Calculated properties

Task: estimate the optB88-vdW result for a substitutional O impurity at the C site (next to 3 Nb and 2 Ta) in TaNbC2 (P-6m2, hexagonal) (6.25% O substitution).
Answer: DOS near EF (about ±0.4 eV) 0.429 states/eV per atom